formula	case	theory	remark	per-molecule reaction energy ΔE$_r$ (from the uncoated surface and gaseous reactant, ΔE$_r$ < 0 favorable) [eV]
clean Ru(0001) single-crystal surface	ordered monolayer of the alkyne C20H38 (R-C≡CH → RCC* + ½ H2, R = octadecyl), 5.29 molecules per nm², 1 per cell	optB88-vdW on rev-vdW-DF2 geometries	not checked against measurements	-4.24